First-principles data

The reaction AsH2C(CH3)3(g) → AsHC(CH3)3* + H* (dissociative adsorption) at the two atoms of one dimer (bare As and bare As) on pristine GaAs(001) c(4×4)β (the dimer is the middle one of its block, 1.28 nm² cell) was studied in rev-vdW-DF2//r²SCAN+rVV10 (remark: r2SCAN+rVV10 missed its lab check on barriers), where its activation energy from the adsorbed state equals 1.58 eV, its transition-state energy relative to the separated reactants equals 1.12 eV and its max(E_j − E_i) over all states i and later states j of the reaction path equals 1.58 eV.

Within DD-r²SCAN, Se at a substitutional site adjacent to Te at a substitutional site in elemental silicon (net spin 0 μB at charge +2 and 1 μB at charge +1) is found to have a ΔQ in the one-dimensional configuration coordinate diagram (+2/+1) of 0.94 amu^½ Å and a max. atomic displacement, +2/+1 of 0.09 angstrom.

Cl transfer to the surface (WO2Cl2* → WO2Cl* + Cl*) on the Si-terminated (112) slab of tetragonal WSi2 with a preadsorbed H layer of 7.2 atoms nm⁻² (1.24 nm² cell) was studied in harmonic transition-state theory on rev-vdW-DF2 (remark: this method missed its lab check on clean surfaces' barriers; the saddle has no imaginary mode on a rigid slab; the layer rearranges into a higher form than its reference, and a lower one may exist; may be too fast, as any rise to the separated fragments isn't counted), where its decadic logarithm of the reactive sticking coefficient at 300 °C in the absence of blocking by the layer equals 0.0.

Within HSE06 (partly with r²SCAN force constants) + T-matrix, K at the Si position in beta-trisilicon tetranitride (charge -3, K relaxed off the site, like an interstitial beside a vacancy) (remark: not checked against measurements; the defect's scattering is probably a little low; a charged defect's resonance can depend on the cell's size; this method makes the pure crystal's conductivity far too high; rough, as a distortion around the defect is nearly unstable) is found to have a lowest resonance frequency of phonon scattering from scattering phase shifts, sharp and broad resonances alike of 3.0 THz.

Within DFT (r2SCAN), Al at the Hf position adjacent to a missing O atom in m-hafnium dioxide (on the O site with 4 Hf neighbours at a mean 2.20 Å, net spin 1 μB at charge 0 and 0 μB at charge -1, in a metastable form at charge 0) (remark: the host also self-traps holes; such barriers missed their lab check, and real ones can be far lower) is found to have an E_b,p (classical, CC diagram, q = -1 before capture) of 1.70 eV and a Marcus barrier for hole capture in charge state -1 of 1.61 eV.

tetragonal (P42/nmc) Hf0.5Zr0.5O2:Ho with Ho at a cation-site fraction of 12.5% and compensating V_O at an O-site fraction of 3.12% (stress-free, one quasi-random Hf14Zr14Ho4O62 cell) was studied in r²SCAN+rVV10, where its effective coordination number (ECN) of O equals 3.5 and its mean O bond length equals 2.165 angstrom.

Within PBEsol on HSE06 geometries, Si at the Zr position adjacent to Ti at the Zr position in monoclinic zirconium oxide (P2_1/c, #14) (charge -1, spin 1/2, about C1 symmetry, nucleus: Zr with 7 O at 2.06 to 2.29 Å, 3.34 Å from the atom with the most spin) (remark: hardly checked against measurements for such a metal; the isotropic part is numerically unsure by about 3 MHz; the isotropic part lacks core polarization) is found to have a ⁹¹Zr Fermi contact term A_iso of -4.85 MHz.

Cl at the C position adjacent to P at the C position in 4H-carborundum (4H polytype, charge -1, spin 1/2, on the hexagonal site of C and the quasi-cubic site of C, about C1 symmetry, nucleus: Si with 4 C at 1.88 to 1.89 Å, 2.68 Å from the atom with the most spin) was studied in PBEsol on HSE06 geometries (remark: probably depends on the cell's size; rough, as it's sensitive to the k-mesh; the isotropic part lacks core polarization), where its isotropic part of the ²⁹Si hyperfine tensor equals -40.2 MHz and its axial component b of the ²⁹Si hyperfine tensor (A∥ = a + 2b) equals -1.62 MHz.

An O vacancy with added 2 F (charge 0; at the interface; nearest its centre are F at 1.0 Å, Hf at 1.6 Å and F at 1.7 Å) in a stack of orthorhombic Hf0.5Zr0.5O2(100) on amorphous SiO2 was studied in PBEsol on HSE06 geometries (remark: atoms' shifts narrowly missed their lab check; one small model of the interface; the alloy is an ordered stand-in), where its defect-induced O 1s BE shift in the initial-state approximation (one atom, 3.7 Å from the defect center) equals -0.01 eV, its defect-induced O 1s BE shift without final-state effects (one atom 3.8 Å from the defect center, lower signed value of the 2 site types there) equals -0.16 eV, its initial-state O 1s core-level shift (CLS) in binding energy due to the defect for a single atom at 3.8 Å from its centre (higher in value of 2 inequivalent sites there) equals 0.20 eV, its defect-induced O 1s BE shift in the initial-state approximation (one atom, 3.9 Å from the defect center) equals -0.01 eV, its defect-induced O 1s BE shift in the initial-state approximation (one atom, 4.1 Å from the defect center) equals -0.05 eV and its defect-induced O 1s BE shift in the initial-state approximation (one atom, 4.8 Å from the defect center) equals 0.07 eV.

A C atom (bonded to 3 H and C; one of 3 alike) of intact adsorbed tBuNH2 on bare NiSi(010), in the setting Pnma, whose b is the shortest axis (coverage 0.89 per nm²) was studied in r²SCAN+rVV10 (remark: the thin slab distorts; the surface is metastable, as it has a lower form), where its shortest C–H bond length equals 1.09 angstrom, its maximum C–H bond length equals 1.10 angstrom, its d(C–C) equals 1.52 angstrom and its height h above the top non-H atom of the adsorbate-free slab equals 2.9 angstrom.

SiH3Cl* → SiH2Cl* + H* on Si-terminated C54-TiSi2(111) with 5.9 I/nm² preadsorbed (1.36 nm² cell) was studied in harmonic transition-state theory on RPBE//rev-vdW-DF2 (remark: the surface itself rearranges; the layer has a lower arrangement that the search missed; the saddle has no imaginary mode on a rigid slab; the layer rearranges into a higher form than its reference, and a lower one may exist), where its common logarithm of the rate constant of the back reaction in s⁻¹ per site, at 300 °C and unit coverages equals 9.9.

B at the Si position adjacent to an interstitial Cu atom in α-quartz silicon(IV) oxide (charge 0) was studied in DFT (r2SCAN) (remark: such values missed their lab check), where its initial-state O 1s BE shift vs. pristine bulk (one atom at 1.2 Å from the defect center, lower-valued of 2 distinct environments there) equals -0.21 eV, its initial-state chemical shift of the oxygen 1s binding energy, referenced to the perfect lattice, for the atom with the higher value of 2 distinct kinds lying 1.2 Å from the centre of the defect equals -0.14 eV, its O 1s initial-state CLS (binding-energy scale, perfect-crystal reference) of one atom at a distance of 2.3 Å from the defect centre equals -0.89 eV, its O 1s initial-state CLS (binding-energy scale, perfect-crystal reference) of one atom at a distance of 2.5 Å from the defect centre equals -0.90 eV, its Si 2p initial-state CLS (binding-energy scale, perfect-crystal reference) of one atom at a distance of 2.7 Å from the defect centre equals -0.04 eV and its Si 2p initial-state CLS (binding-energy scale, perfect-crystal reference) of one atom at a distance of 2.8 Å from the defect centre equals -0.08 eV.

conversion of one WCl6(g) with 3 SiH4(g) to W(s), releasing 3 SiCl2(g) and 6 H2(g) was studied in optB88-vdW//rev-vdW-DF2 (remark: this method missed its lab check, putting depositions too far uphill), where its ΔE_rxn (electronic) equals 0.93 eV, its free energy change of the reaction at 200 °C, 1 bar of each gas equals -2.68 eV, its free energy change of the reaction at 300 °C, 1 bar of each gas equals -3.36 eV and its free energy change of the reaction at 400 °C, 1 bar of each gas equals -4.05 eV.

an Nb atom dissolved interstitially in amorphous ZrB2 (relaxed from the largest voids, mean over sites) was studied in DFT (r2SCAN) (remark: a learned potential made the glass), where its Bader partial charge of niobium at rest, not at the saddle point equals 0.86 e, its Bader atomic volume of Nb in the relaxed resting position equals 15.0 Å^3, its m_Nb at the local minimum equals 0 Bohr magnetons and its separation of the niobium atom from its closest neighbor in the relaxed state equals 2.26 angstrom.

An unsupported 0.75-nm-thick nanosheet with (100) faces, made of OsAl (Pm-3m, #221) (5 atomic layers, both faces Al-terminated, 300 K, current along [010]) was studied in RPBE on rescaled r²SCAN geometries (remark: not checked against measurements), where its conductance per unit width in the ballistic limit equals 5.64 G₀/nm, its ballistic conductance per unit cross-sectional area equals 0.576 ×10¹⁵ S/m², its ballistic conductance per area normalized to the bulk value equals 0.467 and its conductivity ratio σ/σ_bulk assuming equal, constant relaxation times equals 0.412.

Within G0W0@ωB97X-D3(BJ)//ωB97X-D3(BJ), gaseous CoF4 (name: cobalt tetrafluoride) (remark: not checked against measurements) is found to have an E_B of occupied level 7 (numbered from the HOMO, degenerate levels grouped) of 17.1 eV, an E_B of occupied level 8 (numbered from the HOMO, degenerate levels grouped) of 17.2 eV, an E_B of occupied level 9 (numbered from the HOMO, degenerate levels grouped) of 18.5 eV, an E_B of occupied level 10 (numbered from the HOMO, degenerate levels grouped) of 20.6 eV, an E_B of occupied level 11 (numbered from the HOMO, degenerate levels grouped) of 36.5 eV and an E_B of occupied level 12 (numbered from the HOMO, degenerate levels grouped) of 37.6 eV.

Within DFT (PBEsol), P21/c-phase HfO2 with 3.12% of the cation sites taken by Y and 1.56% of the anion sites taken by H (stress-free, one quasi-random Hf31YO63H cell) (remark: not checked against measurements) is found to have a tr(ε_∞)/3 of 4.93.

BH3 adsorbed on the Rh(211) surface precovered with 5.6 × 10^14 Cl atoms/cm² (1.07 nm² cell) was studied in r²SCAN+rVV10//rev-vdW-DF2 (remark: the same calculation in rev-vdW-DF2 missed its lab check on clean surfaces; the slab's lower magnetic state isn't used), where its adsorption energy E_ads (negative = bound) equals -2.35 eV and its E_ads − E_ads(clean surface), positive if weaker equals 0.71 eV.

Within r²SCAN ΔSCF on HSE06 geometries, an O atom (bonded to 1 Ga at 1.85 Å, 1 Zn at 2.01 Å and 1 In at 2.13 Å; 3.1 Å from the defect's centre; 4.5 Å into the amorphous InGaZnO4 from the interface) at an O vacancy with added F (charge +1; 1.9 Å into the amorphous InGaZnO4 from the interface) in a stack of amorphous SiO2 on amorphous InGaZnO4 (model 2) (remark: atoms' shifts narrowly missed their lab check; one small model of the interface) is found to have an O 1s chemical shift relative to the same atom in the absence of the defect of 0.54 eV.

F on O's site next to F on O's site in alpha-Al2O3 (R-3c) (charge -1, spin 1/2, about C1 symmetry, nucleus: Al with 1 F at 1.89 Å and 2 O at 1.89 to 1.93 Å, with the most spin) was studied in r²SCAN on HSE06 geometries (remark: this charge is never the stable one; the isotropic part lacks core polarization), where its isotropic ²⁷Al HFCC equals 34.0 MHz and its axial part b of the aluminum-27 hyperfine interaction (A∥ = A_iso + 2b) equals 34.0 MHz.

Within r²SCAN ΔSCF, C at the N position adjacent to Hf at the Al position in aluminium nitride (charge 0, atom: C with 3 Al at 1.92 Å and 1 Hf at 2.03 Å, part of the defect) (remark: such values missed their lab check) is found to have a C 1s BE shift referenced to the carbon-on-nitrogen defect with charge -1 of 0.99 eV, a C 1s initial-state CLS vs. C_N (q = -1) of 1.11 eV and a C 1s XPS shift due to final-state effects (referenced to carbon substituting for nitrogen in the -1 charge state) of -0.12 eV.

Within binary-encounter-Bethe (BEB) theory on G0W0 levels//ωB97X-D3(BJ), gaseous IrH(CO)3 (name: tricarbonylhydridoiridium) (remark: not checked against measurements) is found to have a maximum total electron-impact ionization cross section of 16.0 Å² and an electron energy at the peak of the ionisation cross section of 83 eV.

Within DFT (r2SCAN), Co segregated to the coincidence interface between Ir(111) and Ti(0001) (most stable interstitial site, one solute atom per 1.02 nm², matched at 16:13 surface cells, rotated by 13.9°, Ti strained by 2.7% and 2.7%) (remark: not checked against measurements; an idealized interface, with no sites tried inside the Ti; the interface's composition is only metastable; a lower structure may exist) is found to have an impurity segregation energy with respect to the substitutional position in bulk Ir (negative = attractive) of 0.31 eV.

An ordered monolayer of the amine C10H6F17N (R-NH2 → RNH2*, R = 1H,1H,2H,2H-perfluorodecyl) on pristine Ta-terminated θ-TaN (0001) surface (2.69 molecules per nm², 1 per cell) was studied in optB88-vdW on rev-vdW-DF2 geometries (remark: not checked against measurements; the uncoated surface has a lower, rebuilt form), where its per-molecule reaction energy ΔE_r (from the uncoated surface and gaseous reactant, ΔE_r < 0 favorable) equals -2.32 eV.

Within LAK with a full core hole on r²SCAN geometries, an O atom (neighbours In at 2.07 Å (which has 5 O), In at 2.16 Å (5 O), In at 2.19 Å (6 O)) in amorphous In-Zn oxide (In:Zn = 1:2) (defect-free, quenched sample 6, 1 eV broadening, energy scale calibrated to ZnO's measured peak) (remark: not checked against measurements; a learned potential made the glass) is found to have an O K-edge absorption cross section at the 1st of 2 peaks of 0.93 Mb and an absolute height of the 2nd of 2 peaks in the oxygen K-edge absorption spectrum of 0.83 Mb.

Within r²SCAN+rVV10, one H2 molecule in silicon-rich hydrogenated amorphous silicon nitride (SiN:H) with 13% H (modelled as Si52N56H16) (at one cell's bottleneck, centred 1.35 Å from the nearest atom of the undisturbed glass, closest contact H to H 1.55 Å, at the transition state) (remark: the glass is a bond-switching model; what the saddle joins is unconfirmed; a lower path may be missing; the top is approximate, as no saddle converged) is found to have a Bader charge q_mol of the molecule of -0.06 e, a bond length r of the molecule of 0.736 angstrom, a maximum atomic displacement of the glass of 0.52 angstrom and a strain energy E_strain of the host glass of 0.57 eV.

An interstitial Cu atom in magnesium monoxide (charge +2, 1 unpaired electron) was studied in hybrid DFT (HSE06) (remark: its small supercell probably lowers the symmetry; rough, as an atom is too loosely held to be harmonic), where its on-site IFC of Cu (softest axis) equals 12.6 eV/Å², its Cu self-force constant in the principal direction of intermediate stiffness equals 15.3 eV/Å² and its largest eigenvalue of the on-site force-constant matrix of Cu equals 37.7 eV/Å².

F bound to the Mo vacancy in molybdenum monocarbide (P-6m2, #187) (F next to 5 Mo and 4 C, host C displaced off the lattice sites, including the vacancy's formation, F taken from F2 gas, removed Mo referred to the pure element) was studied in RPBE on rescaled r²SCAN geometries (remark: not checked against measurements), where its solution energy without ZPE correction equals 4.50 eV and its E_sol incl. r2SCAN ZPE equals 4.53 eV.

Within RPBE//r²SCAN+rVV10, the ligand transfer F* + NbCl5 → Cl* + NbFCl4, which hands Cl to a top Li atom (originally bonded to 5 F) on LiF(100) (1.18 nm² cell) (remark: r2SCAN+rVV10 missed its lab check on barriers; a higher saddle may lie on the way; a lower path may exist) is found to have an activation energy from the adsorbed state of 0.55 eV, a transition-state energy relative to the separated reactants of 0.60 eV, a transition-state energy relative to the adsorbed products of 0.12 eV and a highest overall barrier between any state and a later state, with the desorption step counted of 0.60 eV.

Ca-doped wurtzite ZnO with Ca on 25% of cation sites ((0001) film at +2% biaxial strain, one quasi-random Zn36Ca12O48 cell, uniform polarization reversal through the layered hexagonal structure) was studied in r²SCAN+rVV10 (remark: not checked against measurements), where its transition-state energy for polarization switching, relative to the initial polar state equals 90.6 meV per formula unit, its ΔE(reversed − initial), same dopant site occupancy equals 3.3 meV per formula unit and its half the switched polarization along c equals 59.0 μC/cm2.

interstitial O near the interface of amorphous HfO2 on amorphous In3GaZn2O8 (0.5 Å into the amorphous In3GaZn2O8 from interface 2, bonded to 1 Hf + 1 O + 2 Zn at charge 0, bonded to 2 Hf + 1 Zn at charge -2) was studied in hybrid DFT (HSE06) (remark: one site in one model), where its total spin magnetization in charge state 0 equals 0.00 Bohr magnetons, its d(O–O), shortest bond of the O atom, q = 0 equals 1.440 angstrom and its IAO charge of the O atom, charge state 0 equals -0.58 e.

Within DD-r²SCAN, As on N's site next to Be on Ga's site in wurtzite GaN (P63mc) (in its lowest form at each charge) (remark: not checked against measurements) is found to have an Ω_rel for q = -1 with E_F at the valence-band maximum of 9.8 Å^3, a charge-state -1 relaxation volume, Fermi level pinned to the conduction band edge of 3.8 Å^3, a formation energy shift per percent of tensile biaxial (001) strain, q = -1, at E_F = E_V of -166 meV/%, a strain derivative of the defect formation energy for uniaxial stress along [100] (tensile strain positive), charge state -1, E_F at the VBM, minimum over defect orientations of -68 meV/% and a formation energy change per unit tensile strain under [100] uniaxial stress, highest value over orientations, q = -1, E_F at the valence band maximum of -32 meV/%.